Computed values

With r2SCAN+rVV10, we obtain for one fluorine atom on suspended defect-free monolayer 1H-MoS2 (remark: bonds of the sheet break open; the atom probably desorbs more easily than it passes) a zero-point correction to the barrier for crossing the sheet from where the species lands of 0.03 eV.

With r2SCAN+rVV10, we obtain for one Cl atom on freestanding h-BN monolayer with a 4-atom nanopore (one B and its 3 nearest neighbours missing) (remark: bonds of the sheet break open; only between two bound sites, not for getting free; leaving the opening costs more) a zero-point correction to the barrier for crossing the sheet from where the species lands of 0.02 eV.

Calculations on one F atom on free-standing monolayer h-BN with a 21.8° tilt boundary of pentagons and heptagons, with B-B bonds (the relaxed defect's two sides differ, and one is called the upper) with r2SCAN+rVV10 (remark: bonds of the sheet break open) yield a zero-point correction to the barrier to pass through the sheet from where it lands (from above) of 0.02 eV.